DFT results

IrB, slab cut parallel to the (100) plane, around 8 Å in thickness by HSE06 -> WF 5.2 eV
rhombohedral Al [R$\bar{3}$m, no. 166], (10$\bar{1}$0)-oriented surface, 10.7 Å thick film by r2SCAN -> WF 4.2 eV; vs experiment: Al (fcc, Fm-3m): work function 4.3 eV
orthorhombic ZrPtSi$_2$ [Cmcm, no. 63], (001)-oriented surface, 3.9 Å thick film by r2SCAN -> WF 4.4 eV
orthorhombic MgMnZn$_6$ [Amm2, no. 38], (010)-oriented surface, 4.1 Å thick film by AM05 -> WF 3.1 eV